Calculated properties

At the r2SCAN+rVV10 level, one HF molecule in amorphous hydrogenated silicon carbonitride (a-SiCN:H) containing 21 at.% hydrogen (Si₄₆N₃₂C₂₆H₂₈ model) (TS structure at one cell's bottleneck, ring: 10 Si, 4 C, 6 N, center to nearest atom of undisturbed glass: 2.23 Å, shortest contact: H–H 2.03 Å) (remark: the glass is a bond-switching model; for the intact gas, which may also react with the glass) shows a Bader charge of the molecule of -0.04 e, a bond length in the molecule of 0.942 Å, a largest displacement of an atom of the glass of 0.20 Å and a strain energy of the glass of 0.05 eV.
At the r2SCAN+rVV10 level, one H2 molecule in vitreous Al₃O₃N (at rest in the deepest energy well of a single cell, centered 2.21 Å from the closest atom of the undisturbed matrix, with a closest contact of 2.04 Å between H and O) (remark: a learned potential made the glass; for the intact gas, which may also react with the glass) shows a Bader charge of the molecule of -0.04 e, a bond length in the molecule of 0.747 Å, a largest displacement of an atom of the glass of 0.10 Å and a strain energy of the glass of 0.07 eV.
According to r2SCAN+rVV10, one HCl molecule in methylated silica glass (SiCOH) with three Si atoms per methyl group (simulation cell Si₃₀C₁₀O₅₅H₃₀) (at the transition state in the bottleneck of one simulation cell, within a ring of 13 Si and 13 O, centered 1.07 Å from the nearest atom of the unperturbed glass, shortest contact H···O 1.76 Å) (remark: the glass is a bond-switching model; one of the path's saddles is unconfirmed, so the barrier may be too low; the top is approximate, as no saddle converged) has a Bader charge of the molecule of -0.02 e, a bond length in the molecule of 1.303 Å, a largest displacement of an atom of the glass of 1.83 Å and a strain energy of the glass of 0.59 eV.
At the r2SCAN+rVV10 level, one triplet O2 molecule in normal-density amorphous SiO₂ generated by bond switching (at one cell's bottleneck, in a ring of 7 Si and 7 O atoms, centred 2.44 Å from the nearest atom of the undisturbed glass, closest contact O to O 2.51 Å, at the transition state) (remark: the glass is a bond-switching model; the search can miss sites where the gas takes an electron or reacts) shows a Bader charge of the molecule of -0.03 e, a share of the free molecule's spin that stays on it of 0.98, a bond length in the molecule of 1.225 Å, a largest displacement of an atom of the glass of 0.16 Å and a strain energy of the glass of 0.09 eV.
According to r2SCAN+rVV10, one N2 molecule in vitreous HfO₂ (at rest in the deepest energy well of a single cell, centered 2.18 Å from the closest atom of the undisturbed matrix, with a closest contact of 2.34 Å between N and O) (remark: a learned potential made the glass; for the intact gas, which may also react with the glass) has a Bader charge of the molecule of -0.15 e, a bond length in the molecule of 1.116 Å, a largest displacement of an atom of the glass of 0.35 Å and a strain energy of the glass of 0.49 eV.
At the r2SCAN+rVV10 level, one Cl2 molecule in a-SiOCN containing 11 at.% H (Si₄₀O₄₀N₁₈C₁₀H₁₄ cell) (at rest in the deepest energy well of a single cell, centered 3.14 Å from the closest atom of the undisturbed matrix, with a closest contact of 2.40 Å between Cl and H) (remark: the glass is a bond-switching model; for the intact gas, which may also react with the glass) shows a Bader charge of the molecule of -0.11 e, a bond length in the molecule of 2.051 Å, a largest displacement of an atom of the glass of 0.57 Å and a strain energy of the glass of 0.04 eV.
According to r2SCAN+rVV10, one CO2 molecule in amorphous organosilicate dielectric (SiCOH) containing one -CH3 group per silicon atom (simulated as Si₂₂C₂₂O₃₃H₆₆) (at rest in the deepest energy well of a single cell, centered 2.34 Å from the closest atom of the undisturbed matrix, with a closest contact of 2.45 Å between O and H) (remark: the glass is a bond-switching model) has a Bader charge of the molecule of -0.03 e, a longest bond length in the molecule of 1.170 Å, a largest displacement of an atom of the glass of 0.53 Å and a strain energy of the glass of 0.05 eV.
At the r2SCAN+rVV10 level, one triplet O2 molecule in OSG network (SiCOH) of composition Si₃₂C₁₆O₄₈H₃₂ whose bridging units are 25% CH₂ (at rest in the deepest energy well of a single cell, centered 2.69 Å from the closest atom of the undisturbed matrix, with a closest contact of 2.76 Å between O and H) (remark: the glass is a bond-switching model; the search can miss sites where the gas takes an electron or reacts) shows a Bader charge of the molecule of -0.02 e, a share of the free molecule's spin that stays on it of 0.99, a bond length in the molecule of 1.224 Å, a largest displacement of an atom of the glass of 0.06 Å and a strain energy of the glass of 0.00 eV.
According to r2SCAN+rVV10, one H2O molecule in amorphous Zr2Al2O7 (at one cell's lowest site, centred 2.37 Å from the nearest atom of the undisturbed glass, closest contact H to O 1.56 Å, at rest) (remark: a learned potential made the glass; for the intact gas, which may also react with the glass) has a Bader charge of the molecule of -0.08 e, a longest bond length in the molecule of 1.009 Å, a largest displacement of an atom of the glass of 0.20 Å and a strain energy of the glass of 0.51 eV.
At the r2SCAN+rVV10 level, one CO2 molecule in a-C:H (36 at.% H, C₉₆H₅₄) (TS geometry at one supercell's bottleneck, centred 1.79 Å from the nearest atom of the empty host, with a closest O–H contact of 1.90 Å) (remark: the glass is a bond-switching model; for the intact gas, which may also react with the glass) shows a Bader charge of the molecule of -0.07 e, a longest bond length in the molecule of 1.169 Å, a largest displacement of an atom of the glass of 0.31 Å and a strain energy of the glass of 0.36 eV.
At the r2SCAN+rVV10 level, one CO molecule in borophosphosilicate glass with three B and two P to 14 Si (modelled as Si28B6P4O75) (at one cell's lowest site, centred 3.15 Å from the nearest atom of the undisturbed glass, closest contact C to B 2.90 Å, at rest) (remark: the glass is a bond-switching model) shows a Bader charge of the molecule of 0.00 e, a bond length in the molecule of 1.135 Å, a largest displacement of an atom of the glass of 0.07 Å and a strain energy of the glass of 0.01 eV.
According to r2SCAN+rVV10, one N2 molecule in amorphous sp²-bonded BN (at one cell's bottleneck, in a ring of 8 B and 8 N atoms, centred 2.1 Å from the nearest atom of the undisturbed glass, closest contact N to B 1.97 Å, at the transition state) (remark: the glass is a bond-switching model; for the intact gas, which may also react with the glass) has a Bader charge of the molecule of -0.15 e, a bond length in the molecule of 1.121 Å, a largest displacement of an atom of the glass of 0.34 Å and a strain energy of the glass of 0.60 eV.